Simulation summary

When the tetragonal FePt(101)/hexagonal NbSi2(0001) interface is calculated with r²SCAN+rVV10, the work of separation W_sep is 4.23 J/m2, the shortest interatomic distance across the interface is 2.43 Å and the work function of FePt minus that of NbSi2 is 0.79 eV.
We ran r²SCAN+rVV10 on the Sb(0001)/cubic perovskite-type KMgF3(110) interface (remark: this method failed a lab check: a work of adhesion's change between two substrates) and found that its work of separation W_sep is 0.24 J/m2, its adhesion work (no more than twice the surface energy of the metal) is 0.24 J/m2 and its contact angle θ is 101 deg.